Simulation summary

## gas-phase ion-pair formation e⁻ + GeH3(NMe2) → GeH3⁻ + NMe2⁺ + e⁻
B2GP-PLYP-D3(BJ)//ωB97X-D3(BJ) results
remark: not checked against measurements; a ground state's spin is unsure; the ion is taken intact, though it has a lower isomer
thermochemical threshold at 0 K: 10.35 eV

## InGaZnO4 (P2/m), interstitial O, Ga and Zn ordered in rows, charge +1, C1 but nearly Cs symmetry, local vibrational mode: the only one, mainly a stretch of O-O
HSE06 at r²SCAN's lattice results
remark: its lab check passed, but had no case like this
harmonic wavenumber: 1318 cm^-1